1. tricobalt nitride (Co3N) [P6_322], N-site H, on 1 of 6 sublattice sites: SevenNet-l3i5 (machine-learned potential) energy of substitution 0.17 eV
2. Mg3AuZn2 [P4/mmm]: LDA (VWN) DOS near E_F (about ±0.2 eV) 0.297 states/eV per atom
3. NbMnIrAl [F-43m], (110) surface, 10.7 Å film: HISS (remark: doubtful) electron affinity (EA) 4.60 eV
4. silver tetraiodomercurate (Ag2HgI4) [I-4], neutral Ag vacancy (site 2 of 2), 35 atoms/cell: HSE06 theoretical HOMO-LUMO gap 0.000 eV
5. Al2KNaSi2 [P4mm], neutral Na vacancy, 48 atoms/cell: r2SCAN (remark: doubtful: the result may have an error that comes from the set-up or the analysis) mean radial displacement of the defect's first coordination shell (positive outward) -0.012 Å
6. AgBi2ClS3 [P2_1/m], (010) slab, thickness t = 9.9 Å: PBEsol ionization energy 5.23 eV
7. Al7Cu3Ni4 [Amm2], Al-site Ge (site 2 of 7), x_Ge = 14.3%: HSE06 DOS near E_F (about ±0.4 eV) 0.200 states/eV per atom
8. Pb4SSe4Sn [I4/m], (110) slab, thickness t = 13.5 Å: PBEsol ionization energy 4.41 eV
9. Au3BaPt2 [P6/mmm], neutral Ba vacancy, 36 atoms/cell: PBEsol DOS near E_F (about ±0.4 eV) 0.500 states/eV per atom
10. Hf6Sb2As [P-62m], (10-10) surface, 19.4 Å film: HSE06 work function Φ 3.99 eV
11. titanium monoxide (TiO) [Pm]: GFN1-xTB (tight binding) DOS near E_F (about ±0.4 eV) 1.433 states/eV per atom
12. GeNi6Sc4Sn3 [Pm]: r2SCAN formation energy -0.62 eV atom⁻¹
13. Mo3S6Se2Ti [Pm], neutral Ti-on-Mo antisite defect (site 3 of 3), 24 atoms/cell: r²SCAN+rVV10 DOS near E_F (about ±0.4 eV) 0.519 states/eV per atom
14. Ca2LaO6Ta [C2/m], (010) slab, thickness t = 11.7 Å: r2SCAN γ_surf 0.99 J m⁻²
15. Co2MoTi3 [P4/mmm], (101) slab, thickness t = 8.6 Å: r²SCAN+rVV10 work function Φ 4.24 eV
16. Cd2S2TeZn [Imm2]: PET-MAD-S 1.6 (machine-learned potential) atomic volume 26.3 Å^3/atom
17. ClSSrTl [R3m], S-site Se, on 1 of 7 sublattice sites: HSE06 theoretical maximum gap around the Fermi energy 3.607 eV, theoretical HOMO-LUMO gap 3.607 eV
18. Mg3ScZn8 [P3m1]: r2SCAN DOS near E_F (about ±0.4 eV) 0.326 states/eV per atom
19. Ga2SeS [Pmn21]: rVV10 atomic volume 24.1 Å^3/atom
20. AsBePSn [I2_12_12_1]: HSE06 theoretical maximum gap around the Fermi energy 1.402 eV, theoretical HOMO-LUMO gap 1.402 eV
21. SeSnTeZn, 2D form: SOGGA theoretical maximum gap around the Fermi energy 1.404 eV, theoretical HOMO-LUMO gap 1.404 eV
22. Zr4AlC3 [P63/mmc], neutral C interstitial, 48-atom cell, from the pure elements: HSE06 (remark: doubtful: it includes the strain energy of another functional's geometry) E_f 0.62 eV
23. BaSn5Te6 [C2/m], (010) slab, thickness t = 13.6 Å: HSE06 theoretical minimum direct energy gap 0.973 eV
24. BiLaSbY [R3m], Sb-site As, on 1 of 7 sublattice sites: N12 DOS near E_F (about ±0.4 eV) 0.254 states/eV per atom
25. La5Ga4Al [P4/mmm], (101) surface, 7.3 Å film: r2SCAN mean nearest-neighbour distance 2.983 Å, slab thickness between the outermost nuclei 6.114 Å, minimum interatomic distance 2.679 Å
26. Nb5Te4 [I4/m], N substituting for Te, 1 in 12: r2SCAN energy of substitution 0.27 eV
27. O6SnSr2Zr [P2_1/c]: HSE06 theoretical band gap E_g 5.99 eV
28. Ni2Pt3Y [P6/mmm], neutral Ni vacancy, 36 atoms/cell: PBEsol DOS near E_F (about ±0.4 eV) 0.875 states/eV per atom
29. LiSe2Tl [I-42d], (110) slab, thickness t = 4.2 Å: PBEsol electron affinity (EA) 4.37 eV
30. Co2Hf2Ir [P4/mbm], (101) slab, thickness t = 9.1 Å: optB86b-vdW (remark: doubtful) DOS near E_F (about ±0.2 eV) 0.876 states/eV per atom
31. Ba3Fe2O9Sn [P-3m1]: rMS-RPBEl (remark: doubtful: it includes the strain energy of another functional's geometry) formation energy -1.85 eV atom⁻¹
32. S4SnTe [C2/m], 2D form, 3L: rVV10 theoretical band gap E_g 0.61 eV